Q: What does r²SCAN+rVV10 give for the (110) surface of tetragonal (P42/nmc) Hf0.5Zr0.5O2 (indexed on the primitive cell, with water at a chemical potential of -1.0 eV from a free molecule's energy at 0 K, lowest termination found) (remark: not checked against measurements)?
A: The water coverage is 7.6 H2O per nm².

Q: What does r²SCAN+rVV10 give for the (111) surface of non-polar orthorhombic (Pbcn) HfO2 (with water at a chemical potential of -1.5 eV from a free molecule's energy at 0 K, lowest termination found) (remark: not checked against measurements)?
A: The water coverage is 4.2 H2O per nm².

Q: What does r²SCAN+rVV10 give for the (011) surface of non-polar orthorhombic (Pbcn) ZrO2 (with water at a chemical potential of -1.0 eV from a free molecule's energy at 0 K, lowest termination found) (remark: not checked against measurements; the Pbcn crystal isn't quite a minimum)?
A: The water coverage is 7.8 H2O per nm².

Task: estimate the r²SCAN+rVV10 result for the (100) surface of rutile (P42/mnm) TiO2 (with water at a chemical potential of -1.0 eV from a free molecule's energy at 0 K, lowest termination found) (remark: not checked against measurements).
Answer: water coverage 5.5 H2O per nm²